First-principles data

| compound | case | theory | remark | segregation energy from a substitutional site in bulk Mo (negative if bound) [eV] |
|---|---|---|---|---|
| Re at the Σ13 (431)[-111] symmetric tilt grain boundary in bcc Mo | one Mo atom replaced by solute per 1.01 nm² of GB, 2.3 Å from the boundary plane | r²SCAN | this method missed its lab check | -0.13 |